Simulation summary

compound, system, theory, result
initially adsorbate-free Al(111) slab with O added at an areal density of 4.8 nm⁻², "recoil ejection of O from the surface, kick along the outward normal to the O atom, which has 3 O-Al bonds to the surface and lies 0.01 Å below the highest atom, 0.83 nm² cell at 0 K, one trajectory after a recoil of 9.763 eV", r²SCAN molecular dynamics, rise of the O (at 60.09 fs) 3.54 Å; rise of the O (at 76.22 fs) 4.05 Å; rise of the O (at 94.17 fs) 4.54 Å; rise of the O (at 115.17 fs) 5.02 Å
bare Cu2O(111) slab, "recoil ejection of O from the surface, kick along the outward normal to the O atom, which has 4 O-Cu bonds to the surface and lies 1.14 Å below the highest atom, 1.24 nm² cell at 0 K, one trajectory after a recoil of 7.456 eV", r²SCAN molecular dynamics, rise of the O (at 65.62 fs) 3.52 Å; rise of the O (at 86.62 fs) 4.02 Å